BiAgOTe [P4/nmm] by PBEsol => formation energy -0.62 eV per atom
PbTiS2Se2 [P3m1], antimony replacing lead, 1 in 4 by LDA (remark: doubtful: it includes the strain energy of another functional's geometry) => energy of substitution -0.61 eV